Computed values

- PbAl2HfO6 [P4/mmm]: DFT-LDA (remark: doubtful: it includes the strain energy of another functional's geometry) formation energy from the elements -2.84 eV per atom